First-principles data

| Formula | Symmetry | Method | Superconducting temperature by anisotropic Eliashberg theory in r2SCAN [K] | experimental value |
|---|---|---|---|---|
| Na2PdCuH6 | Fm-3m, No. 225 | anisotropic Eliashberg theory in r²SCAN | 4.2 | - |
| Na2AgSn | F-43m | anisotropic Eliashberg theory in r²SCAN | 0.3 | - |
| ZrNiSb | Pnma, No. 62 | anisotropic Eliashberg theory in r²SCAN | 0.0 | - |
| RhBe2 | Fd-3m, No. 227 | anisotropic Eliashberg theory in r²SCAN | 0.4 | RhBe2 (phase not stated): superconducting temperature 1.37 K |